Computed values

crystal & space group & system & functional & remark & result \\
\hline
(10$\bar{1}$0) face of AlN whose topmost Al atoms each carry one NH$_{2}$ and whose topmost N atoms each carry one H & - & band of the rock of CH3 bonded to N (mixed with the rock of CH3 bonded to C; the 2nd highest in wavenumber of 3 such; 5 modes per cell) at the reacting site after the step N-H* + Hf(NEtMe)4 → N-Hf(NEtMe)3* + HNEtMe, supercell cross-section 0.9 nm² & PBEsol & the product may have lower forms & intensity-weighted harmonic frequency ΣI_iω_i/ΣI_i 1110 cm⁻¹ \\
H-passivated Ge(111) & - & neutral Ga atom on Ge's site, periodic surface cell, 1.25 nm² & HSE06-D3(BJ)//r²SCAN+rVV10 & r2SCAN+rVV10 missed its lab check & segregation energy from the eighth atomic layer to the top atomic layer (negative if favourable) 0.23 eV; segregation energy from the eighth atomic layer to the second atomic layer (negative if favourable) 0.13 eV; segregation energy from the eighth atomic layer to the third atomic layer (negative if favourable) 0.03 eV; segregation energy from the eighth atomic layer to the fourth atomic layer (negative if favourable) 0.03 eV; segregation energy from the eighth atomic layer to the top atomic layer, with that site's H gone to the gas as ½ H2 (negative if favourable) 0.07 eV \\
w-AlN with 6.25% Zr and 2.08% compensating vacancies on the cation sublattice & - & unstressed, disorder represented by a single Al$_{44}$Zr$_{3}$N$_{48}$ quasirandom cell & r²SCAN+rVV10 & this method missed its lab check & ordinary component of the high-frequency dielectric tensor, E ⊥ c 4.45; extraordinary component of the high-frequency dielectric tensor, E ∥ c 4.67 \\
In-Ga-Zn oxide (amorphous, 1:3:2 metal atomic ratio) & - & O atom (bonded to 2 In and 1 Zn; to 2 In and 2 Zn without the defect; 3.47 Å from the defect) at interstitial H (charge -1; as a hydroxyl; nearest metals Ga at 2.4 Å, Zn at 2.5 Å, Zn at 2.5 Å, Zn at 2.7 Å and Ga at 2.7 Å) & r2SCAN & such values missed their lab check; a learned potential made the glass; metals trap two of the electrons, and in HSE06 such forms are almost never as stable as charge +1; includes a lasting rearrangement of the glass & C_Q (e²qQ/h) of ¹⁷O 4.04 MHz; asymmetry parameter η of the electric field gradient tensor 0.38 \\
4H-SiC & P6$_{3}$mc & oxygen-for-carbon substitution (O$_\text{C}$), 4H structure, h site of the C sublattice, defect charge +2, scattering by free carriers omitted, mean over directions & r²SCAN + T-matrix and Boltzmann transport & this method missed its lab check on dopants that give free carriers; the defect's scattering is probably a little low & phonon thermal conductivity at 300 K and a defect density of 1 × 10¹⁷ cm⁻³ 428 W/(m·K); phononic thermal conductivity at 300 K with 1 × 10¹⁸ defects per cubic centimeter 420 W/(m·K); phonon thermal conductivity at 300 K and a defect density of 1 × 10¹⁹ cm⁻³ 372 W/(m·K); κ$_{ph}$ (T = 300 K, N$_{def}$ = 1 × 10²⁰ cm⁻³) 241 W/(m·K); κ$_{lat}$(300 K) at a defect concentration of 1×10²¹ cm⁻³ 110 W/(m·K) \\
Na + Mo system (two neutral atoms in free space) & - & lowest-lying state found, measured from the free-atom dissociation limit & scalar-relativistic LDA & not checked against measurements & two-body interaction energy at 1.1 Å separation 55.21 eV; two-body interaction energy at 1.2 Å separation 36.68 eV; two-body interaction energy at 1.3 Å separation 24.55 eV; two-body interaction energy at 1.4 Å separation 16.37 eV; two-body interaction energy at 1.5 Å separation 11.10 eV; two-body interaction energy at 1.6 Å separation 7.752 eV \\
alpha-quartz SiO$_{2}$ & - & nitrogen-for-oxygen substitution (N$_\text{O}$), spin magnetic moments of 1 and 0 μB in charge states 0 and -1, respectively & HSE06 & from an extrapolated curve; such barriers missed their lab check, and real ones can be far lower & classical hole trapping barrier from configuration-coordinate potential energy curves, defect charge -1 before capture 1.38 eV \\
β-Si3N4(0001) with 6.0 F and 6.0 NH per nm² & - & surface Si atom (bonded to F and 3 N; 1.3 Å below the surface's top heavy atom; one of 9 alike) & r²SCAN+rVV10 & - & r(Si-F) 1.59 Å; smallest bond length d(Si–N) 1.69 Å; Si-N bond length (max) 1.72 Å \\
cubic AlP & - & tantalum at an interstitial site (Ta$_\text{i}$) & HSE06 & a lower state may be missing; spin-orbit coupling matters here, and is left out; less sure for a partly filled d or f shell; this method missed its lab check & E(2+/+) - E$_{VBM}$ 1.31 eV; E$_{CBM}$ - E(2+/+) 0.97 eV; E(+/0) - E$_{VBM}$ 1.82 eV; donor ionization energy (+/0) 0.46 eV \\
Cr_Mo with an adjacent S vacancy in freestanding single-layer 2H-MoS$_{2}$ & - & - & HSE06 & not checked against measurements & complex binding energy (neutral defects, positive = bound) 0.56 eV \\
SiH$_{2}$F$_{2}$ on W(110) & - & - & rev-vdW-DF2 & - & ZPE change on adsorption -0.03 eV; net adsorbate charge (Bader partitioning of the electron density) -0.70 e; ΔWF on adsorption, 1.14 nm² per adsorbate 0.42 eV; highest harmonic vibrational frequency of the adsorbate 1641 cm⁻¹ \\
electron-impact ion-pair formation from gas-phase CF$_{3}$CF=CH$_{2}$ giving CH$_{2}$CFCF$_{2}$⁺ and F⁻ & - & parent molecule: 2,3,3,3-tetrafluoropropene & PBE0-D3(BJ)//ωB97X-D3(BJ) & not checked against measurements & thermochemical threshold E$_{th}$(0 K) 9.67 eV \\